DFT results

Calculations on the reaction SiH2CH3* → SiH(CH3)* + H* (decomposition of an adsorbed fragment; the group's H moves to a surface Ge atom that is two bonds from its site, and its Si atom bonds to a surface Ge atom that is two bonds from its site) at the two atoms of one dimer (Ge-SiH2CH3 and Ge-H) on otherwise clean germanium (001)-(2×1) surface (2.56 nm² cell) with r2SCAN+rVV10 yield a H-Ge bond length of the newly formed bond in the product of 1.55 Å and a Si-Ge bond length of the newly formed bond in the product of 2.47 Å.